DFT results

When Na3BrI2 (#8) (50% unlike-species pairs, Cm ordering) is calculated with DFT-PBEsol, the crystallographic density D_x is 2.755 g/cm^3, the nearest-neighbor distance averaged over all atoms is 2.915 Å, the unit-cell edge length a is 8.371 Å, the b-axis lattice constant is 14.57 Å, the unit cell dimension c is 8.412 Å and the cell angle beta (conventional cell) is 108.9 degrees.